CH2CH2OH adsorbed on Ru(0001) precovered with 2,3-dimethylbutadiene at 1.3 molecules per nm², 1.59 nm² cell, dmbd: 2,3-dimethylbutadiene / rev-vdW-DF2 / shortest bond from adsorbate C to surface Ru: 2.17 Å / shortest bond from adsorbate O to surface Ru: 2.24 Å / longest C-H bond length within the adsorbate: 1.11 Å / C-C bond length within the adsorbate: 1.50 Å / C-O bond length within the adsorbate: 1.46 Å / O-H bond length within the adsorbate: 0.98 Å